r2SCAN meta-GGA predicts that Al₃B₃N₃P₂Sb (P31m) (under biaxial strain of +0.75% in the (0001) plane) has a median energy of the optical transitions of 5.818 eV, an energy relative to the unstrained cell of 1.676 meV/atom and a mean in-plane stress, positive in tension of 3.005 GPa.

r2SCAN meta-GGA gives BiLaSbY (R3m) an elastic constant C33 of 87.29 GPa, an elastic constant C44 of 46.24 GPa, a Poisson's ratio (Hill average) of 0.252, a longitudinal speed of sound in a polycrystal of 3.824 km/s, a transverse speed of sound in a polycrystal of 2.202 km/s and an elastic Debye temperature of 226.1 K.